Computed values

Calculations on a loss peak (mostly the symmetric N-H stretch of NH2 bonded to Si) in the infrared difference spectrum (after less before, reacting groups only, field normal to the surface, 20 cm-1 line width) of the step N-H* + HfCl4 → N-HfCl3* + HCl on fully passivated Si(100)-2×1 with one NH2 on each dimer atom along one side of the row and one H on each along the other (simulation cell of 1.2 nm²) with r2SCAN+rVV10 (remark: the product may have lower forms) yield a harmonic vibrational wavenumber ν̃ of 3477 cm⁻¹.